| Compound | Case | Method | Remark | Result |
|---|---|---|---|---|
| gaseous RhH(CO)2 | name: dicarbonylhydridorhodium | binary-encounter-Bethe (BEB) theory on Hartree-Fock orbitals with an ωB97M-V threshold | not checked against measurements; Hartree-Fock's electronic state may differ from DFT's | total electron-impact ionization cross section at 70 eV 11.1 Å²; total electron-impact ionization cross section at 100 eV 11.2 Å²; total electron-impact ionization cross section at 200 eV 9.50 Å²; total electron-impact ionization cross section at 500 eV 5.90 Å²; total electron-impact ionization cross section at 1000 eV 3.66 Å² |
| clean Ru(0001) surface | trichloro(cyclopentadienyl)hafnium adsorbed on a full inhibitor layer of aniline (bound by aniline → C6H6N* + ½ H2; 1.9 per nm²), 1.57 nm² cell | transition-state theory on optB88-vdW//r2SCAN+rVV10 | not checked against measurements; with estimated vibrations | Arrhenius activation energy of molecular desorption (250 °C) 2.13 eV; log10 of the rate constant of molecular desorption in s⁻¹ (150 °C) -6.2; log10 of the rate constant of molecular desorption in s⁻¹ (250 °C) -1.4; log10 of the rate constant of molecular desorption in s⁻¹ (350 °C) 1.9 |
| 4H hexagonal elemental silver | (10-10) top surface, current in that plane and perpendicular to [-12-10], single crystal with fully diffuse surfaces | r2SCAN + a Boltzmann size-effect model | not checked against measurements | square-wire resistivity at 295 K (5 nm wide) 24.1 μΩ cm; square-wire resistivity at 295 K (10 nm wide) 12.8 μΩ cm; square-wire resistivity at 295 K (20 nm wide) 7.13 μΩ cm |
| free pair of neutral phosphorus atoms | lowest electronic state found, spin-unrestricted | scalar-relativistic r2SCAN | - | expectation value of S² (0.4 Å apart) 2.01; expectation value of S² (0.45 Å apart) 2.00; expectation value of S² (0.5 Å apart) 2.00; expectation value of S² (0.6 Å apart) 0.00; expectation value of S² (0.7 Å apart) 0.00; expectation value of S² (0.8 Å apart) 0.00 |
| Li and Ga co-doped wurtzite ZnO (8.33% and 8.33% of cation sites, respectively) | stress-free, one quasi-random Zn40Li4Ga4O48 cell, uniform polarization reversal through the layered hexagonal structure | HSE06 on r2SCAN+rVV10 geometries | not checked against measurements | switching barrier 92.6 meV per formula unit |
| gaseous Cu(OAc)2 | name: bis(acetato)copper | r2SCAN-D4//ωB97X-D3(BJ) | not checked against measurements; the double hybrid and the other functionals disagree | adiabatic electron affinity (the anion is rearranged) 2.16 eV; anion vertical detachment energy (the anion is rearranged) 3.54 eV |
| clean Si0.75Ge0.25(001)-2×1 | band of the umbrella of GeH3 bonded to Si (one mode per cell) at the reacting site after the step GeH4(g) → GeH3* + H* (at the two atoms of one dimer (bare Si and bare Si)), 2.4 nm² cell | r2SCAN+rVV10 | the product may have lower forms | harmonic wavenumber 773 cm-1; harmonic wavenumber with D in place of H 554 cm-1 |
| (101) surface of α-cristobalite SiO2 with a single-silanol density of 4.9 nm⁻² | Br atom (in Br3Hf; bonded to Hf; accepting an H bond from O; one of 3 alike) of the adsorbed product of the step O-H* + HfBr4 → O-HfBr3* + HBr, coverage 0.61 per nm² | HSE06 ΔSCF on r2SCAN+rVV10 geometries | its lab check passed, but had no case like this; the product may have lower forms | core-level Br 3d5/2 binding energy (from the vacuum level of the adsorbate-free surface, calibrated to one measured line) 75.04 eV |
| InGaZnO4 (amorphous) | Zn atom (neighbours O at 1.92, 1.99, 2.01 and 2.01 Å; H at 1.76 Å; nearest metal Zn at 2.79 Å; 1.76 Å from the defect) at interstitial H (charge 0; as H on metal; nearest metals Zn at 1.7 Å, Zn at 1.8 Å, In at 2.4 Å, Zn at 2.5 Å and In at 3.2 Å) | r²SCAN | a learned potential made the glass; the isotropic part lacks core polarization; this form is never the stable one in HSE06 | isotropic ⁶⁷Zn hyperfine coupling -43.9 MHz; principal ⁶⁷Zn hyperfine value (smallest in size) -28.1 MHz; principal ⁶⁷Zn hyperfine value (middle in size) -46.8 MHz; principal ⁶⁷Zn hyperfine value (largest in size) -56.7 MHz |
| aqueous conversion of [Ti(C2H3O2)(OH)3(H2O)] (distorted octahedral, singlet, ligand bound by 2 carboxyl O) to [Ti(C2H3O2)(OH)3(H2O)2] (octahedral, singlet, ligand bound by 1 carboxyl O) | balanced by liquid water; ligand, in any protonation state: acetate | r2SCAN-D4/SMD//B3LYP-D4 with no outer waters | not checked against measurements | standard Gibbs energy change at 25 °C 12.3 kJ/mol |
| gaseous AlCl(NiPr2) | name: chloro(diisopropylamido)aluminium | B2GP-PLYP-D3(BJ)//ωB97X-D3(BJ) | not checked against measurements | vertical ionization energy 7.73 eV; adiabatic ionization energy 6.22 eV; vertical electron affinity 1.13 eV; adiabatic electron affinity 1.63 eV; anion vertical detachment energy 2.08 eV |
| gas-phase dissociative ionization e⁻ + Hf(CH2SiMe3)Cl3 → Hf(CH2SiMe3)Cl2⁺ (rearranged) + Cl + 2 e⁻ | - | PBE0-D3(BJ)//ωB97X-D3(BJ) | not checked against measurements | thermochemical threshold energy at 0 K 11.02 eV |